* CAS2 (CaAl2Si2O8) [P-4n2], element: Ca: a learned potential, harmonic, on a structure that the potential relaxed and DFT didn't frequency of the softest zone-centre optic mode with a machine-learning interatomic potential (negative when imaginary) -84 cm^-1, highest zone-centre mode wavenumber from an ML force field neglecting LO/TO splitting 1095 cm^-1, MLIP-predicted frequency of the softest cell-doubling mode (negative for an unstable mode) -70 cm^-1, largest imaginary phonon frequency from a machine-learning potential (given as negative, 0 if none) -84 cm^-1, maximum phonon frequency (machine-learning potential) 1125 cm^-1
* Y5PtTe4 [C2/m]: r2SCAN+rVV10 mass density 6.70 g/cm³, cohesive energy 5.34 eV atom⁻¹, density of states at the Fermi level 0.489 per eV per atom
* Th2Te5 [I4/mmm]: r2SCAN+rVV10, from the optical spectrum free-carrier plasma energy 4.38 eV
* LiPS4 [C2/m]: r2SCAN+rVV10 mean atomic volume 24 Å3/atom
* antimony selenoiodide (SbSeI) [Pnma]: an optimally tuned hybrid (PBE-based, with a spin-orbit correction) excess of the minimum direct energy gap over Eg as predicted by the optimally tuned hybrid 0.07 eV
* SrZn2N2 [P-3m1]: DFT-HSE06 mean atomic volume 13 Å3/atom
* Co2CuGa2Ge [Cmmm]: DFT-r2SCAN theoretical E_gap 0.0 eV
* B-Nb2O5 [C2/c], temperature: 300: Boltzmann equation in r2SCAN r2SCAN BTE lattice thermal conductivity at room temperature, averaged over x, y and z 6.99 W/m·K; vs experiment: Nb2O5 (amorphous): thermal conductivity = 1 W/(m K) (film, 298 K, before heating, picosecond thermoreflectance)
* Bi3SBr3 [C2/m]: r2SCAN+rVV10 CBM effective mass 0.38 m0
* LiGe2As3 [Cc]: r2SCAN+D4 mean atomic volume 23 Å3/atom
* Zr2CAs [P63/mmc]: DFT-r2SCAN magnetic moment per atom 0.0 μB/atom
* HgSb2S4 [C2/m]: r2SCAN+D4 magnetic moment per atom 0.0 μB/atom